DFT results

Formula	Symmetry	Method	Volume [Å³/atom]
PbSi5Ge6	C2	PBEsol	22.6
Pt-Ni-Cd compound Pt2NiCd	C2/m, No. 12	MACE-MPA-0 (machine-learned potential)	15.4